Calculated properties

potassium palladium chloride (K2PdCl6) (Fm-3m, #225), (111) surface plane, 11.5 Å film by DFT-PBE => electron affinity χ 5.54 eV
beta-PbF2 (111), 6.9 Å film by rSCAN => electron affinity χ 2.09 eV
BP (P-6m2, #187), freestanding sheet, 1 layer by rev-vdW-DF2 => electron affinity χ 4.33 eV
epsilon-GaSe, freestanding sheet, 3 layers by DFT (LDA) => electron affinity χ 4.44 eV [experimental value: GaSe (phase not stated): electron affinity 3.35 eV]
InAlN2 (P3m1), (11-20) surface, 6.6 Å film by DFT-r2SCAN => electron affinity χ 4.23 eV
chalcopyrite LiInTe2 (110), 9.2 Å film by DFT-PBE => electron affinity χ 3.93 eV
rutile SnO2 (100), 12.1 Å film by DFT-PBE => electron affinity χ 6.68 eV [experimental value: SnO2 (P42/mnm): electron affinity 4.8 eV]
Al3PAs2 (010) (Cc, #9), 17.9 Å film by revPBE => electron affinity χ 4.37 eV
Bi2Te2Se, freestanding sheet by DFT-PBE => electron affinity χ 4.50 eV
zinc-blende ZnO (110), 6.5 Å film by DFT (LDA) => electron affinity χ 5.09 eV [experimental value: ZnO (P63mc): electron affinity 4.5 eV]
InGa2SbAs2 (11-20) (P3m1, #156), 10.7 Å film by AM05 => electron affinity χ 3.92 eV
ZnSnAsSb (R3m), (11-20) surface, 8.5 Å film by rev-vdW-DF2 => electron affinity χ 4.50 eV